crystal & symmetry & theory & result \\
\hline
PF$_{5}$ & P6$_{3}$/mmc & r2SCAN+rVV10 & calculated least direct gap 8.51 eV \\
AgSrAs & P6$_{3}$/mmc & r2SCANh & calculated least direct gap 0.54 eV; calculated band gap with spin-orbit coupling 0.49 eV; density 6.03 g/cm³; energy above competing phases -74 meV/atom \\
BaCs$_{2}$O$_{2}$ & R$\bar{3}$m & hybrid DFT (HSE06) & calculated least direct gap 2.84 eV; calculated band gap with spin-orbit coupling 2.33 eV \\
Tl2NbV5O16 & P-1 & DFT (r2SCAN) & calculated least direct gap 1.99 eV \\
ZnMgPN$_{3}$ & Cc & hybrid DFT (HSE06) & calculated least direct gap 5.55 eV \\
WCu$_{3}$O$_{6}$ & Pa$\bar{3}$ & hybrid DFT (HSE06) & calculated least direct gap 3.51 eV \\
BiBaTlTeO$_{6}$ & P4/nmm & hybrid DFT (HSE06) & calculated least direct gap 3.15 eV; calculated band gap with spin-orbit coupling 2.40 eV \\
Sc$_{2}$P$_{3}$N$_{7}$ & P$\bar{4}$2$_{1}$m & hybrid DFT (HSE06) & calculated least direct gap 4.66 eV \\
BTe & C2/m & hybrid DFT (HSE06) & calculated least direct gap 2.62 eV; calculated band gap with spin-orbit coupling 2.31 eV; density 4.89 g/cm³; energy above competing phases 88 meV/atom \\
Sr$_{3}$AsCl$_{3}$ & Pm$\bar{3}$m & hybrid DFT (HSE06) & calculated least direct gap 2.42 eV; calculated band gap with spin-orbit coupling 2.35 eV \\
Y$_{2}$CaO$_{4}$ & Pnma & hybrid DFT (HSE06) & calculated least direct gap 5.32 eV \\
KZnP & P63/mmc & hybrid DFT (HSE06) & calculated least direct gap 1.67 eV \\